Computed values

PBEsol gives a two-dimensional crystal of HfSnSSe3 (biaxial in-plane strain ε = +3%) (remark: doubtful) a distance from Sn to its farthest first-shell neighbor of 3.219 Å.
r2SCAN+D3(BJ) predicts that H12CuSnN2O6 (P-1, no. 2) (+1.5% isotropic strain within the (100) plane) has a distance from Sn to its farthest first-shell neighbor of 2.100 Å and an out-of-plane strain normal to (100) of -0.689 %.
PBEsol gives SnSiGe2 (Pm, no. 6) (+1% strain applied along the [001] axis) a distance from Sn to its farthest first-shell neighbor of 2.659 Å and an average transverse strain of -0.188 %.
r2SCAN predicts that SnSiO4 (Pc, no. 7) (-2% isotropic strain within the (001) plane) has a distance from Sn to its farthest first-shell neighbor of 2.221 Å and an out-of-plane strain normal to (001) of 0.826 %.
PBE gives Pd3Ag3Sn2 (Pmm2, no. 25) (+2% isotropic strain within the (001) plane) a distance from Sn to its farthest first-shell neighbor of 3.025 Å and an out-of-plane strain normal to (001) of -2.539 %.
rev-vdW-DF2 gives SnGeSeTe (Pmn21, no. 31) a distance from Sn to its farthest first-shell neighbor of 2.856 Å.
PBE predicts that olivine-type Mg2SnS4 (+2.4% strain applied along the [010] axis) has a distance from Sn to its farthest first-shell neighbor of 2.432 Å and an average transverse strain of -0.595 %.
r2SCAN gives SnWO5 (Cc, no. 9) (-3% strain applied along the [010] axis) a distance from Sn to its farthest first-shell neighbor of 2.234 Å and an average transverse strain of 0.847 %.
PBEsol gives SnGe2Si3N8 (Pm, no. 6) (-2% strain applied along the [100] axis) a distance from Sn to its farthest first-shell neighbor of 2.034 Å and an average transverse strain of 0.546 %.
PBEsol gives SnSi3O8 (P2/m, no. 10) (-0.75% strain applied along the [001] axis) a distance from Sn to its farthest first-shell neighbor of 2.072 Å and an average transverse strain of 0.254 %.
PBE predicts that Nb3V3SnGe (Pmm2, no. 25) has a distance from Sn to its farthest first-shell neighbor of 2.906 Å.
LDA predicts that SnGeSiN4 (P21/m) (-1% biaxial strain in the (001) plane) has a distance from Sn to its farthest first-shell neighbor of 2.029 Å and an out-of-plane strain normal to (001) of 0.882 %.
PBE+D3(BJ) predicts that CdSbSnI (Pmmn, no. 59) (1.5 GPa) has a distance from Sn to its farthest first-shell neighbor of 3.413 Å and a (V − V_0)/V_0 of -4.121 %.
PBEsol gives SnS (Pnma) (-2% uniaxial strain along [001]) a distance from Sn to its farthest first-shell neighbor of 2.693 Å and an average transverse strain of 0.640 %.
rVV10 gives SnGe3S2Se2 (Pm, no. 6) (+1.6% isotropic strain within the (001) plane) a distance from Sn to its farthest first-shell neighbor of 2.846 Å and an out-of-plane strain normal to (001) of -0.887 %.
PBE gives Sn2GeSi (C2/m, no. 12) (+4.5% isotropic strain within the (100) plane) a distance from Sn to its farthest first-shell neighbor of 2.958 Å and an out-of-plane strain normal to (100) of -1.764 %.
PBE gives Pb2TiSnO6 (Pmm2, no. 25) a distance from Sn to its farthest first-shell neighbor of 2.247 Å.
PBE predicts that Sn4Ge3 (C2/m, no. 12) (-2.4% isotropic strain within the (010) plane) has a distance from Sn to its farthest first-shell neighbor of 3.748 Å and an out-of-plane strain normal to (010) of 3.790 %.
PBEsol predicts that SnGeO4 (Cmmm) (+3% uniaxial strain along [001]) has a distance from Sn to its farthest first-shell neighbor of 2.060 Å and an average transverse strain of -1.015 %.
PBE+D3(BJ) gives Sn5O6 (P21/c, no. 14) (-1% strain applied along the [001] axis) a distance from Sn to its farthest first-shell neighbor of 2.156 Å and an average transverse strain of 0.402 %.
PBE predicts that HfSnO4 (Cmmm, no. 65) has a distance from Sn to its farthest first-shell neighbor of 2.100 Å.
r2SCAN predicts that Sn3Ge5 (Pm, no. 6) (2 GPa) has a distance from Sn to its farthest first-shell neighbor of 2.769 Å and a (V − V_0)/V_0 of -3.203 %.
rev-vdW-DF2 gives MoSn2S6 (C2/m, no. 12) (-3.6% isotropic strain within the (001) plane) a distance from Sn to its farthest first-shell neighbor of 2.659 Å and an out-of-plane strain normal to (001) of 2.265 %.
PBE gives TiSnS4 (Imma, no. 74) (-1.5% isotropic strain within the (001) plane) a distance from Sn to its farthest first-shell neighbor of 2.647 Å and an out-of-plane strain normal to (001) of 1.318 %.
PBE+D3(BJ) predicts that SnHgSe2 (Cm) (+1% biaxial strain in the (001) plane) has a distance from Sn to its farthest first-shell neighbor of 2.756 Å and an out-of-plane strain normal to (001) of -2.304 %.
PBE predicts that Ni3Sn4 (C2/m) (+1.5% biaxial strain in the (001) plane) has a distance from Sn to its farthest first-shell neighbor of 3.016 Å and an out-of-plane strain normal to (001) of -1.276 %.
PBE predicts that SnGeSi2O8 (Cmmm, no. 65) (-1.6% isotropic strain within the (001) plane) has a distance from Sn to its farthest first-shell neighbor of 2.029 Å and an out-of-plane strain normal to (001) of 1.037 %.
PBEsol predicts that SnZrTi2O8 (Pmm2, no. 25) (6 GPa) has a distance from Sn to its farthest first-shell neighbor of 2.003 Å and a (V − V_0)/V_0 of -3.199 %.
PBEsol gives Mn5FeSn2 (Amm2, no. 38) (+2% strain applied along the [010] axis) a distance from Sn to its farthest first-shell neighbor of 2.741 Å and an average transverse strain of -0.567 %.
rev-vdW-DF2 predicts that SnGeSe2 (Pmc21, no. 26) (+1% strain applied along the [100] axis) has a distance from Sn to its farthest first-shell neighbor of 2.835 Å and an average transverse strain of -0.390 %.
PBE gives Sn2Cd2Se3Te (Pmmm, no. 47) (+1.5% isotropic strain within the (001) plane) a distance from Sn to its farthest first-shell neighbor of 3.104 Å and an out-of-plane strain normal to (001) of -1.336 %.
PBEsol predicts that Ni2AuSn (Cmcm, no. 63) (+1.2% strain applied along the [100] axis) has a distance from Sn to its farthest first-shell neighbor of 3.083 Å and an average transverse strain of -0.530 %.